gallium aluminum phosphide (GaAl3P4) (P-43m), point defect Li(Al), ordered alloy; r2SCAN meta-GGA (remark: this charge state isn't settled); QTAIM charge of the Li atom with the defect in the 0 charge state: 0.86 e